{"formula": "Rb4Br3I", "sg": "Cmmm", "xc": "DFT (PBEsol)", "heat of formation [eV/atom]": -1.80}
{"formula": "VNi2Zn", "sg": "P4/mmm", "xc": "DFT-LDA", "heat of formation [eV/atom]": -0.29}
{"formula": "K2Al2Po3Te", "sg": "Fmm2", "xc": "DFT (PBEsol)", "heat of formation [eV/atom]": -0.59}
{"formula": "Ba2CrTaSO5", "sg": "I4mm", "xc": "hybrid DFT (HSE06)", "remark": "not the ground state", "heat of formation [eV/atom]": -2.57}